DFT results

Compound & Symmetry & Theory & Result \\
\hline
C₁₂H₁₂Cu₃N₈ & P1̄, #2 & r2SCAN+rVV10 & elastic stiffness constant C24 2.5 GPa; elastic stiffness constant C25 5.9 GPa; elastic stiffness constant C26 1.7 GPa; elastic stiffness constant C34 9.1 GPa; elastic stiffness constant C35 13.8 GPa; elastic stiffness constant C36 16.7 GPa \\
intermetallic RuZn₃ & I4/mmm, #139 & DFT (r2SCAN) & V_zz(Ru) -5.10 ×10²¹ V/m²; asymmetry parameter of the electric field gradient at Ru 0.00; Ru NQCC (absolute value) 56.7 MHz; highest Ru NQR frequency 17.0 MHz \\